DFT results

AgBiO2 (space group C2/m), +1.2% uniaxial strain along [001] by PBEsol → E_strain 0.359 meV/atom, uniaxial normal stress (compression negative) 0.684 GPa
TiAu2 (space group I4/mmm, #139) by PBEsol → c-axis Drude plasma frequency 1.790 eV, direction-averaged ρλ 24.50 10⁻¹⁶ Ω m², ρλ figure of merit for basal-plane transport 21.84 10⁻¹⁶ Ω m², ρ0 × λ (∥ c) 32.35 10⁻¹⁶ Ω m²